La₂ScTiO₆ (P2₁/c, monoclinic) | HSEsol | largest spin moment on one atom 0.715 μB
Ta₂VO₆ (C2/m, monoclinic) | HSE | largest spin moment on one atom 2.442 μB